Calculations on interstitial W in ZrSiO4 (space group I41/amd) with DD-RSH-CAM (remark: a lower state may be missing; spin-orbit coupling matters here, and is left out; less sure for a partly filled d or f shell; the carriers may be the host's own; a charge may not be stable; this method missed its lab check) yield a transition level ε(4−/2−) measured from the VBM of 7.12 eV and a transition level ε(4−/2−) measured down from the CBM of 0.85 eV. With B2GP-PLYP-D3(BJ)//ωB97X-D3(BJ), we obtain for the gas-phase dissociation Ni(MeCp)F → NiF + MeCp (remark: not checked against measurements) a bond dissociation energy (BDE) at 0 K of 3.11 eV. With r2SCAN + T-matrix and Boltzmann transport, we obtain for O-site As in bixbyite indium oxide (off-centre As configuration, q = +1, n_def = 1 × 10^20 cm^-3, phonon–electron scattering omitted) (remark: this method missed its lab check on dopants that give free carriers; the defect's scattering is probably a little low) an average phonon-defect relaxation rate 1/τ at 0.5 THz, force-constant change only of 0.14 ns⁻¹, an average phonon-defect relaxation rate 1/τ at 1 THz, force-constant change only of 2.5 ns⁻¹, an average phonon-defect relaxation rate 1/τ at 1.5 THz, force-constant change only of 18 ns⁻¹, an average phonon-defect relaxation rate 1/τ at 2 THz, force-constant change only of 77 ns⁻¹, an average phonon-defect relaxation rate 1/τ at 3 THz, force-constant change only of 110 ns⁻¹ and an average phonon-defect relaxation rate 1/τ at 4 THz, force-constant change only of 96 ns⁻¹. With LAK + Landauer transport, we obtain for S substituting for Al at the Σ11 (113)[1-10] symmetric tilt grain boundary in L12 Al3Sc (0.9 solutes per nm² of boundary) (remark: the same calculation in r2SCAN missed its lab check on pure metals' clean boundaries; may not be converged) a RA_doped − RA_clean of 0.070 fΩ m², a resistance-area product of 1.84 fΩ m², an average probability of electron reflection of 51.3 % and a G/A (Landauer) of 0.2782 ×10¹⁵ S/m².